{"compound": "Ta2VO6", "space_group": "P42/mnm", "method": "DFT (PBEsol)", "remark": "not the ground state", "bulk modulus [GPa]": 208}
{"compound": "Sc-Rh-Al compound ScRh4Al3", "space_group": "R-3m", "system": "same cell size and shape as ScRh4Ga3", "method": "MACE-MPA-0 (machine-learned potential)", "shear modulus (Hill average) [GPa]": 81.80, "Young's modulus (Hill average) [GPa]": 211.1, "elastic constant C11 [GPa]": 278.7, "elastic constant C12 [GPa]": 113.8, "elastic constant C13 [GPa]": 105.8, "elastic constant C33 [GPa]": 301.3}